DFT results

Within r²SCAN, Al$_7$As$_6$P in No. 160 (+1% biaxial strain in the (0001) plane) is found to have a hole effective mass (harmonic mean over directions) of 0.313 m_e, an E(ε) − E(0) of 2.246 meV/atom and an avg. in-plane stress (+ = tension) of 1.652 GPa.